* Cl impurity at the Σ5 (210)[001] symmetric tilt grain boundary in face-centered cubic Au, one solute atom per 0.76 nm²: RPBE (remark: the same calculation in r2SCAN missed its lab check) segregation energy from a substitutional site in bulk Au (negative if bound) (most stable site) -0.76 eV